Cs5GeAs3 (Pnma)
functional: r2SCAN+rVV10
vibrational free energy (50 K): 14 meV/atom
vibrational free energy (100 K): 3 meV/atom
vibrational free energy (200 K): -33 meV/atom
vibrational free energy (298 K): -81 meV/atom
vibrational free energy (600 K): -272 meV/atom
vibrational free energy (1000 K): -586 meV/atom